{"formula": "Tl2Ba4Cu2HgO10", "sg": "I4/mmm", "xc": "DFT-HSE06", "calculated minimum direct band gap [eV]": 1.44}
{"formula": "filled skutterudite CeRu4P12", "xc": "DFT-HSE06", "calculated minimum direct band gap [eV]": 0.37, "lab value": "band gap 0.08 eV (filled skutterudite, NMR)"}
{"formula": "CsGaI4", "sg": "I-4", "xc": "r2SCAN+rVV10", "calculated minimum direct band gap [eV]": 3.28, "calculated band-gap energy (incl. SOC) [eV]": 2.74}
{"formula": "Ca4O3F2", "sg": "C2/m", "xc": "DFT-HSE06", "calculated minimum direct band gap [eV]": 5.64, "calculated band-gap energy (incl. SOC) [eV]": 5.64}
{"formula": "CrP2O6", "sg": "C2/c", "xc": "DFT-HSE06", "calculated minimum direct band gap [eV]": 4.85}
{"formula": "Mn2TiF8", "sg": "C2/m", "xc": "DFT-HSE06", "calculated minimum direct band gap [eV]": 3.72}
{"formula": "UVO5", "sg": "Pbcm", "xc": "DFT-HSE06", "calculated minimum direct band gap [eV]": 2.24}
{"formula": "PuPoO4", "sg": "I41/amd", "xc": "DFT-HSE06", "calculated minimum direct band gap [eV]": 2.75}
{"formula": "Ba3Ag2PuO9", "sg": "P-3m1", "xc": "DFT-HSE06", "calculated minimum direct band gap [eV]": 0.62}
{"formula": "C13H6F5N", "sg": "P-1", "xc": "r2SCAN+rVV10", "calculated minimum direct band gap [eV]": 2.47}
{"formula": "Rb4SrBr6", "sg": "R-3c", "xc": "DFT-HSE06", "calculated minimum direct band gap [eV]": 5.50, "calculated band-gap energy (incl. SOC) [eV]": 5.33, "calculated smallest direct gap including spin–orbit coupling (SOC) [eV]": 5.33}
{"formula": "RbLi2MnCl6", "sg": "P1", "xc": "DFT-HSE06", "calculated minimum direct band gap [eV]": 2.06}
{"formula": "Ni2HTeO6", "sg": "P1", "xc": "DFT-HSE06", "calculated minimum direct band gap [eV]": 2.14, "calculated band-gap energy (incl. SOC) [eV]": 2.12}
{"formula": "barium platinate", "sg": "P63cm", "xc": "DFT-HSE06", "calculated minimum direct band gap [eV]": 3.76, "calculated band-gap energy (incl. SOC) [eV]": 3.54, "calculated smallest direct gap including spin–orbit coupling (SOC) [eV]": 3.60}
{"formula": "C17H13NO4", "sg": "P21", "xc": "DFT-HSE06", "calculated minimum direct band gap [eV]": 3.59, "calculated band-gap energy (incl. SOC) [eV]": 3.54}
{"formula": "Ra2CuO3", "sg": "Immm", "xc": "DFT-HSE06", "calculated minimum direct band gap [eV]": 2.92, "calculated band-gap energy (incl. SOC) [eV]": 2.48}